Simulation summary

formula & space group & system & theory & remark & result \\
\hline
ordered SnS$_{0.25}$Se$_{1.75}$ & No. 156 & at the lattice parameters of Pt$_4$SSe$_7$ & BEEF-vdW & doubtful: it relaxed to a cell whose proportions differ from the given one's by over 8% & calculated smallest direct gap 0.765 eV \\
AgNbO3 & P4mm & - & SCAN & - & onset of strong absorption (10 per μm) 2.945 eV; reflectance at 589 nm 22.72 %; refractive index at 589 nm 2.817; extinction coefficient at 589 nm 0.100; refractive index at 193 nm 1.627; extinction coefficient at 193 nm 1.520 \\
Al1 Ga3 In1 N5 & No. 160 & - & GGA-PBEsol & - & lowest optical phonon at the zone centre (negative if imaginary) 66.97 cm⁻¹ \\
Pt2 Si1 Ti3 & No. 123 & - & TM & - & volume 14.8 Å³/atom \\